Computed values

Task: estimate the BEEF-vdW result for C20H20F6O4PS12 (P-1).
Answer: density of states within about 0.4 eV of the Fermi energy 0.076 states/eV per atom

Task: estimate the r²SCAN result for CaCu2O3 (Pmmn).
Answer: density of states within about 0.4 eV of the Fermi energy 0.281 states/eV per atom

Task: estimate the r²SCAN result for ZrCoSi (Pnma) (under biaxial strain of +3% in the (100) plane).
Answer: density of states within about 0.4 eV of the Fermi energy 0.703 states/eV per atom, E_strained − E_unstrained 28.64 meV/atom and ⟨σ_∥⟩ (tension positive) 9.924 GPa

Q: What does GGA-PBEsol give for FeIn4 (Im-3m) (120° spin spiral) (remark: doubtful)?
A: The density of states within about 0.4 eV of the Fermi energy is 0.732 states/eV per atom, the maximum atom-resolved spin moment is 1.352 μB and the energy relative to the FM-initialized state is 117.6 meV per Fe atom.

Q: What does r²SCAN give for Sn5SiGe6 (P3m1) (under biaxial strain of -3% in the (0001) plane)?
A: The density of states within about 0.4 eV of the Fermi energy is 0.076 states/eV per atom, the E_strained − E_unstrained is 23.12 meV/atom and the ⟨σ_∥⟩ (tension positive) is -4.559 GPa.

Task: estimate the vdW-DF-cx result for MoCu3RuNi3 (Cm).
Answer: density of states within about 0.4 eV of the Fermi energy 1.001 states/eV per atom

Task: estimate the DFT-LDA result for LaCuO3 (R-3c).
Answer: density of states within about 0.4 eV of the Fermi energy 0.253 states/eV per atom

Q: What does GGA-PBEsol give for La4BiAs2Te (P2/m)?
A: The density of states within about 0.4 eV of the Fermi energy is 0.337 states/eV per atom.

Task: estimate the HSE result for Ga2Al4As3N3 (P3m1).
Answer: density of states within about 0.4 eV of the Fermi energy 0.044 states/eV per atom

Q: What does r²SCAN give for MoCu3S4 (P-43m)?
A: The density of states within about 0.4 eV of the Fermi energy is 0.371 states/eV per atom, the spin polarisation in the vicinity of the Fermi level is 81.80 % and the maximum atom-resolved spin moment is 0.598 μB.

Q: What does rVV10 give for Sn4Ta4TeSe3 (I4mm) (-1% biaxial strain in the (001) plane)?
A: The density of states within about 0.4 eV of the Fermi energy is 0.443 states/eV per atom, the E_strained − E_unstrained is 2.467 meV/atom and the ⟨σ_∥⟩ (tension positive) is -1.569 GPa.

Q: What does GAM give for CeIn2 (Cmmm)?
A: The density of states within about 0.4 eV of the Fermi energy is 2.674 states/eV per atom and the maximum atom-resolved spin moment is 1.279 μB.